With r2SCAN meta-GGA, we obtain for the barium aluminum oxide BaAl4O7 (space group Pnma, #62) a static relative permittivity of 13.
With r2SCAN meta-GGA, we obtain for Be5Te3Se2 (space group I-4m2) a static relative permittivity of 8.
Calculations on Er2Mn2O7 pyrochlore with r2SCAN+U and HSE06 yield a static relative permittivity of 19.
With r2SCAN+U and HSE06, we obtain for La2TiVO6 (space group P21/c) a static relative permittivity of 29.